Calculated properties

## O-terminated TiN(111) (1 ML of O on the sites of the next N layer, with H on one third of the O atoms), O atom (in OH; bonded to H, and to Ti of the surface; one of 2 alike) of reacted H2O2 (split into 2 × OH (on Ti)), surface coverage 1.08 nm⁻²
r2SCAN ΔSCF on r2SCAN+rVV10 geometries results
remark: not checked against measurements; an idealized termination; other products may be lower
ΔBE(O 1s) vs. O bonded to H and O in H2O2(g), adsorbate-free work function added: -5.57 eV
initial-state part of the O 1s shift (relative to O bonded to H and O in gaseous H2O2, after adding the adsorbate-free surface's work function): -2.23 eV
final-state (screening) part of the O 1s shift (relative to O bonded to H and O in gaseous H2O2, after adding the adsorbate-free surface's work function): -3.34 eV

## hydroxylated monoclinic HfO2(-111), with 2.3 terminal OH and 2.3 bridging OH per nm², O atom (bonded to Mo, and to Hf of the surface) of intact adsorbed MoO2Cl2, coverage 0.76 per nm²
HSE06 ΔSCF on r2SCAN+rVV10 geometries results
remark: not checked against measurements
ΔE_B(O 1s) relative to Mo-bonded O in MoO2Cl2 gas: -2.48 eV

## Ga2O3 (amorphous), O atom (neighbours Ga at 1.88 Å (which has 5 O), Ga at 1.94 Å (5 O), Ga at 1.96 Å (5 O); 2.52 Å from the defect) at interstitial H (charge -1; as H on metal; nearest metals Ga at 1.6 Å, Ga at 2.1 Å, Ga at 2.8 Å, Ga at 2.8 Å and Ga at 3.5 Å)
HSE06 ΔSCF on r2SCAN geometries results
remark: not checked against measurements; a learned potential made the glass; usually not the lowest form at this charge; without the cell's charged background, about 0.2 eV higher per unit of positive charge
O 1s binding energy relative to the average for oxygen in the defect-free film: -0.73 eV

## amorphous InGaZnO4, O atom (neighbours Ga at 1.81 Å (which has 4 O), Zn at 1.86 Å (3 O), Zn at 2.03 Å (4 O); 3.14 Å from the defect) at an O vacancy (charge 0; the missing O was bonded to 1 In, 1 Ga and 1 Zn; nearest metals In at 1.6 Å, Ga at 1.7 Å, Zn at 2.2 Å, Zn at 3.0 Å and Ga at 3.6 Å)
HSE06 ΔSCF on r2SCAN geometries results
remark: not checked against measurements; a learned potential made the glass
O 1s binding energy relative to the average for oxygen in the defect-free film: -0.26 eV

## amorphous oxide of In and Zn in the atomic ratio 5:1, O atom (neighbours Zn at 1.98 Å (which has 4 O), In at 2.09 Å (6 O), In at 2.14 Å (4 O), In at 2.58 Å (5 O); 3.72 Å from the defect) at an O vacancy holding two H (charge 0; as two H on metals; the missing O was bonded to 4 In and 1 Zn; nearest metals Zn at 1.7 Å, In at 2.4 Å, In at 2.6 Å, In at 2.7 Å and In at 2.7 Å)
r2SCAN ΔSCF results
remark: not checked against measurements; a learned potential made the glass
O 1s binding energy relative to the average for oxygen in the defect-free film: 0.02 eV

## α-quartz germanium oxide (space group No. 152), germanium-site magnesium (MgGe), charge -2, atom: O with 1 Ge at 1.69 Å and 1 Mg at 1.93 Å, 1.9 Å from the defect
PBEsol ΔSCF on r2SCAN geometries results
remark: such values missed their lab check
O 1s core-electron binding energy shift (ΔCEBE) relative to the pristine lattice: -3.08 eV

## (101) surface of α-cristobalite SiO2 with a single-silanol density of 4.9 nm⁻², O atom (in CH3O3S; bonded to S; accepting 2 H bonds from O) of the adsorbed product of the step OH* + MeSO3H → O3SMe* + H2O, surface coverage 0.61 nm⁻²
PBEsol ΔSCF on r2SCAN+rVV10 geometries results
remark: not checked against measurements; the product may have lower forms
O 1s core-level shift vs. S-bonded O in gaseous MeSO3H: -0.06 eV

## amorphous In3GaZn2O8 with an amorphous Al2O3 overlayer, O atom (bonded to 1 H at 1.02 Å and 2 Al at 1.75 to 1.81 Å; bonded to the added H; 3.6 Å into the amorphous Al2O3 from the interface) at interstitial H (charge +1; 4.1 Å into the amorphous Al2O3 from the interface) in a stack
PBEsol ΔSCF on HSE06 geometries results
remark: atoms' shifts narrowly missed their lab check; one small model of the interface; includes a wider rearrangement of the stack
O 1s core-level shift (CLS) referenced to the same atom in the defect-free cell: 1.52 eV
O 1s binding-energy shift excluding final-state screening, vs. the same atom with no defect: 1.24 eV
screening part of the defect-induced O 1s core-level shift (same atom, with vs. without the defect): 0.28 eV

## amorphous In-Ga-Zn-O (In:Ga:Zn = 1:3:2), O atom (of a hydroxyl; neighbours Zn at 2.04 Å (which has 4 O), In at 2.19 Å (6 O), In at 2.33 Å (5 O); H at 0.986 Å; 0.99 Å from the defect) at interstitial H (charge -1; as a hydroxyl; nearest metals Zn at 2.5 Å, In at 2.7 Å, Ga at 2.8 Å, In at 2.8 Å and In at 3.0 Å)
LAK ΔSCF on r2SCAN geometries results
remark: a learned potential made the glass; metals trap two of the electrons, and in HSE06 such forms are almost never as stable as charge +1; includes a lasting rearrangement of the glass; without the cell's charged background, about 0.2 eV higher per unit of positive charge
O 1s binding energy relative to the average for oxygen in the defect-free film: 1.33 eV

## amorphous In-Ga-Zn-O (In:Ga:Zn = 4:2:3), O atom (neighbours In at 2.01 Å (which has 4 O), In at 2.17 Å (6 O), In at 2.30 Å (6 O), Zn at 2.32 Å (5 O); 2.28 Å from the defect) at an O vacancy (charge +2; the missing O was bonded to 2 In and 1 Zn; nearest metals Zn at 2.0 Å, In at 2.4 Å, In at 2.6 Å, In at 3.1 Å and Zn at 3.1 Å)
r2SCAN ΔSCF results
remark: not checked against measurements; a learned potential made the glass; without the cell's charged background, about 0.2 eV higher per unit of positive charge
O 1s binding energy relative to the average for oxygen in the defect-free film: 0.13 eV

## bare MgO(100) surface, O atom (bonded to H and C, and to Mg of the surface; donating an H bond to O) of intact adsorbed acetylacetone (enol), surface coverage 0.71 nm⁻²
HSE06 ΔSCF on r2SCAN+rVV10 geometries results
remark: not checked against measurements; at best metastable, as a reacted form is lower; less sure, as electrons probably drifted into a level that the hole pulls down
core-level O 1s binding-energy shift (relative to O bonded to H and C in gaseous Hacac): -0.07 eV

## W(110)/amorphous Al2O3/W(110) stack, O atom (bonded to 4 Al at 1.87 to 2.05 Å; 3.7 Å into the amorphous Al2O3 from the electrode's outer plane) in a stack
PBEsol ΔSCF on r2SCAN geometries results
remark: atoms' shifts narrowly missed their lab check; one small model of the interface; the stack has a lower, rebuilt form; the shift's zero is unsure by a few tenths of an eV
oxygen 1s binding energy minus its average over the amorphous Al2O3 region 3 to 5.5 Å away from the metal: 0.19 eV
initial-state term of ΔE_B(O 1s) relative to the mean E_B at 3–5.5 Å from the metal in the a-Al2O3: 0.34 eV
core-hole screening contribution to the O 1s shift with respect to the average line in the amorphous Al2O3 between 3 and 5.5 Å from the metal: -0.15 eV

## model 3 of the SiO2/Si(001) interface, O atom (bonded to 2 Si at 1.62 Å with an angle of 152°; 2.0 Å from the defect's centre; 0.1 Å into the amorphous SiO2 from the interface) at a Si dangling bond (backed by two Si and one O) with added F (charge 0; 0.2 Å into the Si from the interface) in a stack
PBEsol ΔSCF on HSE06 geometries results
remark: atoms' shifts narrowly missed their lab check; one small model of the interface
core-level shift (CLS) of O 1s from its mean binding energy inside the pristine (defect-free) amorphous SiO2: -0.81 eV
initial-state term of the O 1s XPS chemical shift, measured from the mean peak position within the amorphous SiO2 layer of the model without the defect: 0.10 eV
final-state relaxation component of the oxygen 1s photoemission shift from the average line inside the amorphous SiO2 before the defect is introduced: -0.91 eV

## SiO2 on the polar faces of 4H-SiC, O atom (bonded to 1 C at 1.45 Å and 1 Si at 1.69 Å with an angle of 118°; 4.1 Å from the defect's centre; 0.5 Å into the amorphous SiO2 from the interface at the C face (000-1) of 4H-SiC) at an O vacancy (charge +2; 1.7 Å into the amorphous SiO2 from the interface at the C face (000-1) of 4H-SiC) in a stack
PBEsol ΔSCF on HSE06 geometries results
remark: atoms' shifts narrowly missed their lab check; one small model of the interface
O 1s core-level shift (CLS) referenced to the same atom in the defect-free cell: 0.87 eV
O 1s binding-energy shift excluding final-state screening, vs. the same atom with no defect: 0.88 eV
screening part of the defect-induced O 1s core-level shift (same atom, with vs. without the defect): -0.01 eV

## hexagonal La2O3 (space group P-3m1), F on O's site, charge +1, on the O site with 6 La at 2.73 Å, atom: O with 4 La at 2.31 to 2.46 Å, 5.1 Å from the defect
HSE06 ΔSCF on r2SCAN geometries results
remark: such values missed their lab check
oxygen 1s core-electron binding energy minus its value at the same site in the defect-free lattice: 0.21 eV
ΔE_B(O 1s) relative to the perfect-crystal O site average: 0.34 eV

## In2O3 (amorphous), O atom (neighbours In at 2.10 Å (which has 5 O), In at 2.11 Å (6 O), In at 2.13 Å (5 O); 2.68 Å from the defect) at interstitial H (charge -1; as H on metal; nearest metals In at 1.8 Å, In at 2.0 Å, In at 2.5 Å, In at 3.3 Å and In at 3.7 Å)
r2SCAN ΔSCF results
remark: not checked against measurements; a learned potential made the glass; usually not the lowest form at this charge; without the cell's charged background, about 0.2 eV higher per unit of positive charge
O 1s binding energy relative to the average for oxygen in the defect-free film: -0.51 eV

## a-HfO2 between two TiN(001) contacts (5.2 extra O/nm²), O atom (bonded to 1 Ti at 1.80 Å and 2 Hf at 2.08 to 2.21 Å; bonded to the added Ti; 3.9 Å into the amorphous HfO2 from the electrode's outer plane) at Ti on Hf's site (2.6 Å into the amorphous HfO2 from the electrode's outer plane) in a stack
r2SCAN ΔSCF results
remark: atoms' shifts narrowly missed their lab check; one small model of the interface; the stack has a lower, rebuilt form
O 1s core-level shift (CLS) referenced to the same atom in the defect-free cell: 0.06 eV

## (0001) face of ruthenium with 25% of its hcp hollows filled by oxygen in a 2×2 superstructure, O atom (bonded to 2 O) of intact adsorbed O3, surface coverage 0.99 nm⁻²
r2SCAN ΔSCF on r2SCAN+rVV10 geometries results
remark: not checked against measurements; at best metastable, as a reacted form is lower
core-level O 1s binding-energy shift (relative to O bonded to 2 O in gaseous O3, after adding the adsorbate-free surface's work function): -9.86 eV
initial-state part of the O 1s shift (relative to O bonded to 2 O in gaseous O3, after adding the adsorbate-free surface's work function): -4.36 eV
final-state (screening) part of the O 1s shift (relative to O bonded to 2 O in gaseous O3, after adding the adsorbate-free surface's work function): -5.50 eV

## sapphire (aluminium oxide), carbon–carbon defect pair (CAl–CAl), charge -2, atom: O with 3 Al at 1.74 to 1.82 Å, 2.0 Å from the defect
PBEsol ΔSCF on r2SCAN geometries results
remark: such values missed their lab check
O 1s core-electron binding energy shift (ΔCEBE) relative to the pristine lattice: -1.99 eV

## amorphous Al2O3 with an amorphous ZrO2 overlayer, O atom (bonded to 2 Zr at 1.97 to 2.00 Å with an angle of 144°; 6.2 Å from the defect's centre; 5.1 Å into the amorphous ZrO2 from the interface) at an O vacancy (charge 0; 1.7 Å into the amorphous ZrO2 from the interface) in a stack
HSE06 ΔSCF results
remark: atoms' shifts narrowly missed their lab check; one small model of the interface
O 1s core-level shift (CLS) referenced to the same atom in the defect-free cell: 0.00 eV

## amorphous In-Ga-Zn-O (In:Ga:Zn = 2:1:1), O atom (of a hydroxyl; neighbours Ga at 1.92 Å (which has 5 O), Zn at 2.03 Å (5 O), In at 2.35 Å (4 O); H at 0.975 Å; 0.98 Å from the defect) at interstitial H (charge -1; as a hydroxyl; nearest metals Ga at 2.4 Å, Zn at 2.6 Å, Ga at 2.6 Å, Ga at 2.6 Å and In at 2.9 Å)
r2SCAN ΔSCF results
remark: a learned potential made the glass; the structure isn't a minimum in HSE06; metals trap two of the electrons, and in HSE06 such forms are almost never as stable as charge +1; includes a lasting rearrangement of the glass; without the cell's charged background, about 0.2 eV higher per unit of positive charge
O 1s binding energy relative to the average for oxygen in the defect-free film: 2.46 eV

## amorphous In-Ga-Zn-O (In:Ga:Zn = 2:1:3), O atom (neighbours Ga at 1.84 Å (which has 4 O), Zn at 1.92 Å (2 O), Zn at 2.08 Å (5 O), Zn at 2.18 Å (4 O); 3.16 Å from the defect) at an O vacancy holding two H (charge 0; as two H on metals; the missing O was bonded to 1 In and 2 Zn; nearest metals Zn at 2.2 Å, In at 2.2 Å, Zn at 2.4 Å, In at 2.9 Å and Zn at 3.2 Å)
LAK ΔSCF on r2SCAN geometries results
remark: not checked against measurements; a learned potential made the glass
O 1s binding energy relative to the average for oxygen in the defect-free film: 0.42 eV

## amorphous oxide of In and Ga in the atomic ratio 2:1, O atom (neighbours Ga at 1.89 Å (which has 4 O), In at 2.07 Å (4 O), In at 2.13 Å (5 O); 2.08 Å from the defect) at an O vacancy holding one H (charge +1; as H on metal; the missing O was bonded to 3 In and 1 Ga; nearest metals In at 2.1 Å, Ga at 2.1 Å, In at 2.4 Å, In at 2.6 Å and In at 3.3 Å)
LAK ΔSCF on r2SCAN geometries results
remark: not checked against measurements; a learned potential made the glass; without the cell's charged background, about 0.2 eV higher per unit of positive charge
O 1s binding energy relative to the average for oxygen in the defect-free film: 0.40 eV

## amorphous InGa3Zn2O8 with an amorphous Al2O3 overlayer, O atom (bonded to 3 Al at 1.79 to 1.86 Å; 1.2 Å into the amorphous Al2O3 from the interface) in a stack
HSE06 ΔSCF results
remark: atoms' shifts narrowly missed their lab check; one small model of the interface; includes this model's interface dipole
O 1s binding energy shift relative to the average inside the amorphous InGa3Zn2O8: 0.47 eV